optB88-vdW//r2SCAN+rVV10 gives RuO4 adsorbed on a full inhibitor layer of pivalic acid (bound by tBuCOOH + OH* → C5H9O2* + H2O; 2.8 per nm²), less one molecule per cell, on amorphous SiO2 surface with an OH density of 4.1 nm⁻² (lateral cell area: 1.45 nm²) (remark: not checked against measurements; one patch of a glass that a learned potential made; the slab has a lower form) an E_ads of the molecule (negative = bound) of -0.66 eV.